DFT results

r²SCAN run on olivine-type CaMgGeO4 finished: theoretical density = 3.73 g/cm³, energy relative to competing phases = 2 meV per atom, E_coh per atom = 5.39 eV atom⁻¹
r2SCAN+rVV10 run on Y12SnSi4S28 [P1] finished: theoretical density = 3.84 g/cm³, E_coh per atom = 5.45 eV atom⁻¹
r2SCAN+U run on Li3CuO3 [P42/mnm] finished: theoretical density = 3.29 g/cm³, energy relative to competing phases = -32 meV per atom [experiment: density = 3.17 g/cm³ (Li3AuO3 type, powder)]
r2SCAN+rVV10 run on NbV3Te8 [P-6m2] finished: theoretical density = 6.67 g/cm³, energy relative to competing phases = 107 meV per atom, E_coh per atom = 3.91 eV atom⁻¹, density of states at the Fermi level = 0.32 per eV per atom
r2SCAN+rVV10 run on Zn5In2Te8 [I-4m2] finished: theoretical density = 5.70 g/cm³, energy relative to competing phases = 10 meV per atom, E_coh per atom = 2.74 eV atom⁻¹
r²SCAN run on Bi8Zn16V7SbO48 [P1] finished: theoretical density = 6.29 g/cm³, energy relative to competing phases = 21 meV per atom, E_coh per atom = 4.53 eV atom⁻¹
r²SCAN run on Ni5IrGa2 [Pbam] finished: theoretical density = 11.08 g/cm³, energy relative to competing phases = 22 meV per atom, E_coh per atom = 4.76 eV atom⁻¹, density of states at the Fermi level = 0.66 per eV per atom
r²SCAN run on La4ZrN4 [R-3m] finished: theoretical density = 6.82 g/cm³, energy relative to competing phases = 59 meV per atom, E_coh per atom = 5.92 eV atom⁻¹, density of states at the Fermi level = 0.51 per eV per atom
PBEsol run on Bi16FeSn15O56 [C2/m] finished: theoretical density = 8.41 g/cm³, energy relative to competing phases = 17 meV per atom
r2SCAN+rVV10 run on BaCdPF [P4/nmm] finished: theoretical density = 5.64 g/cm³, energy relative to competing phases = -18 meV per atom, E_coh per atom = 4.07 eV atom⁻¹
r²SCAN run on Sc3Hf2Si4 [Pnma] finished: theoretical density = 6.04 g/cm³, energy relative to competing phases = 38 meV per atom, E_coh per atom = 5.64 eV atom⁻¹, density of states at the Fermi level = 0.69 per eV per atom
r²SCAN run on La27WPt17 [P1] finished: theoretical density = 9.57 g/cm³, energy relative to competing phases = 60 meV per atom, E_coh per atom = 5.63 eV atom⁻¹, density of states at the Fermi level = 0.92 per eV per atom